Task: estimate the PBE result for Ti at the Hf position in HfSnS2Se2 (space group No. 6) (1 in 4) (remark: doubtful: it includes the strain energy of another functional's geometry).
Answer: ΔE_sub 0.89 eV

Q: What does MACE-MPA-0 (machine-learned potential) give for Sc substituting for Hf in C15 HfZn2 (space group Fd-3m) (1 in 8)?
A: The ΔE_sub is -0.27 eV.

Q: What does r²SCAN give for Sb at the As position (next to 4 Al) in InGaAl4As6 (space group No. 3) (1 in 12)?
A: The ΔE_sub is 0.94 eV.

Task: estimate the PBE+D3(BJ) result for Bi at the Se position (site 1 of 3) in Sb2As2Se3Te3 (space group No. 8) (1 in 9).
Answer: ΔE_sub 1.47 eV

Task: estimate the PBEsol result for Pt substituting for Ni in CoNiSi4 (space group R-3m) (1 in 4).
Answer: ΔE_sub 0.17 eV

Q: What does PET-OMat-S (machine-learned potential) give for Te at the Bi position in InGa2As2Bi (space group No. 156) (1 in 4)?
A: The ΔE_sub is -0.81 eV.

Q: What does LDA give for Br at the S position in WMoSTe3 (space group No. 156) (1 in 4) (remark: doubtful: it includes the strain energy of another functional's geometry)?
A: The ΔE_sub is 0.82 eV.

Task: estimate the PBE result for Bi at the Te position (next to 4 Cd and 2 Mn) in CdMnTe2 (space group No. 65) (1 in 16).
Answer: ΔE_sub 1.28 eV

Q: What does vdW-DF-cx give for Ta at the vanadium position in half-Heusler VCoSb (1 in 8) (remark: doubtful: it includes the strain energy of another functional's geometry)?
A: The ΔE_sub is -0.15 eV.

Task: estimate the PBEsol result for Ti substituting for Hf in HfMo2 (space group Fd-3m) (1 in 8).
Answer: ΔE_sub 0.56 eV

Q: What does MACE-MPA-0 (machine-learned potential) give for Cd at the In position in InAlS3 (space group No. 161) (1 in 6)?
A: The ΔE_sub is 0.56 eV.

Q: What does LDA give for Se substituting for N (site 5 of 6) in InGa3Al2N6 (space group P3m1) (1 in 18) (remark: doubtful: it includes the strain energy of another functional's geometry)?
A: The ΔE_sub is 3.32 eV.